Simulation summary

tetragonal Cs₂Zr₁₁Al₃Bi₂ [I4/mmm, tetragonal] | DFT-r2SCAN | magnetization M 0.00 μB/atom
monoclinic LiAs₃O₈ [P2₁/c, monoclinic] | DFT-HSE06 | magnetization M 0.00 μB/atom
tetragonal Li₆GeTe [I4₁/amd, tetragonal] | r2SCAN+rVV10 | density ρ 3.07 g/cc | formation energy with respect to competing phases 14 meV atom⁻¹ | E_coh 2.67 eV per atom
rhombohedral CsPd₂Te₃ [R3̄m, rhombohedral], (0001) surface | DFT-r2SCAN | ionization potential 3.24 eV
cubic ThRh₃ [Pm3̄m, cubic] | DFT-r2SCAN | density ρ 13.00 g/cc | E_coh 6.30 eV per atom | DOS at E_F 0.77 per eV per atom
rhombohedral Co₃(HPO₃)₂(OH)₂ [R3̄m, rhombohedral] | r2SCAN+U+rVV10 (remark: the magnetic order is undecided) | magnetization M 0.53 μB/atom
tetragonal NiAu₃ [P4/mmm, tetragonal] | DFT-r2SCAN | bulk modulus K 162 GPa
Pt2Si [I4/mmm], (001) surface | the study of adsorption in HSE06+D4 (starting from r2SCAN's structures) | H adsorption energy (HSE06+D4) -0.59 eV
triclinic Li₂GdHfNb₂₀O₃₂ [P1, triclinic] | DFT-r2SCAN | cell volume per atom 12.9 Å³ per atom
Ti6Ni17Ge4Si3 [I4mm] | DFT-PBEsol | density ρ 7.74 g/cc | formation energy with respect to competing phases 7 meV atom⁻¹ | DOS at E_F 0.60 per eV per atom
rhombohedral Ba₇S₃F₈ [R3̄m, rhombohedral] | r2SCAN+rVV10 | magnetization M 0.00 μB/atom
Y3Bi13O24 [R3] | DFT-HSE06 | calculated VBM–CBM gap 3.43 eV
orthorhombic Sn₅GeO₁₂ [Pmmm, orthorhombic], (130) surface | r2SCAN+rVV10 | surface energy 1.56 J/m2
trigonal CdSb₂O₆ [P321, trigonal], (0001) surface | DFT-r2SCAN (remark: may be polar) | surface energy 1.28 J/m2
monoclinic tungsten silicide [C2/m, monoclinic], (151̄) surface | DFT-PBEsol | workfunction 4.98 eV [measured: WSi2 (I4/mmm): work function 4.7 eV (approximate mid-value of reported values)]
tetragonal Ba₂Ta₇O₉S [I4mm, tetragonal] | DFT-r2SCAN | magnetization M 0.00 μB/atom
La2Ti2Si2O11 [P21/c] | DFT-r2SCAN | modulus of elasticity in shear 44 GPa | Young's modulus 117 GPa
Ti2TaO2N [C2/m] | DFT-r2SCAN | density ρ 7.97 g/cc | formation energy with respect to competing phases 185 meV atom⁻¹ | E_coh 6.82 eV per atom | DOS at E_F 0.12 per eV per atom
hexagonal Sc₃Hf₂B₄N₃ [P6₃/mmc, hexagonal], (101̄4) surface | DFT-r2SCAN | surface energy 2.87 J/m2
triclinic LiZn₄AuSi₄F₃₀ [P1̄, triclinic], (12̄0) surface | HSE06, as a correction to r2SCAN+rVV10 | HSE06 ionisation potential (IP) 11.34 eV | electron affinity χ of the lowest-energy surface calculated with HSE06 8.71 eV
trigonal YPtNbO₆ [P3̄1c, trigonal] | DFT-r2SCAN | magnetization M 0.00 μB/atom
rhombohedral Pb₂YSbO₆ [R3, rhombohedral] | DFT-r2SCAN | E_form -2.06 eV per atom
LaSe2 [P21/c] | DFT-r2SCAN | E_form -2.02 eV per atom
Ni2MnO3 [Fm-3m] | DFT-HSE06 (remark: the magnetic order is undecided) | magnetization M 0.50 μB/atom
monoclinic Ge₂SeS₂ [P2₁/c, monoclinic] | DFT-r2SCAN | magnetization M 0.00 μB/atom
trigonal Zr₁₁TiSn₆ [P3̄1m, trigonal] | DFT-r2SCAN | density ρ 7.43 g/cc | E_coh 5.33 eV per atom | DOS at E_F 0.159 per eV per atom
Sr2ZnNiO5 [P-62m] | r2SCAN+U | density ρ 5.25 g/cc | formation energy with respect to competing phases 102 meV atom⁻¹
Ba2BiO2(PO4) [Cmc21], element: O, temperature: 1200, vacancies: 2 | PET-MAD corrected by r2SCAN, by classical dynamics (remark: an upper limit) | log₁₀ of the oxygen self-diffusion coefficient (or its upper limit) from molecular dynamics with a DFT-corrected interatomic potential at 1200 K with 2% of O sites vacant -6.22 cm²/s | log O-ion conductivity (or upper bound) at 1200 K with 2% O vacancies -0.44 log₁₀ of S/cm
InGaF6 [R-3] | r2SCAN+rVV10 | modulus of elasticity in shear 35 GPa | Young's modulus 82 GPa
monoclinic CaHf₂SnS₆ [P2₁/m, monoclinic] | DFT-HSE06 | calculated smallest direct gap 1.63 eV
trigonal TaCu₂Si₂ [P3̄m1, trigonal] | DFT-r2SCAN | density ρ 8.10 g/cc | formation energy with respect to competing phases 281 meV atom⁻¹ | E_coh 5.04 eV per atom | DOS at E_F 0.38 per eV per atom
orthorhombic CaCu₂Be₂Si [Cmmm, orthorhombic] | DFT-PBEsol | E_form -0.22 eV per atom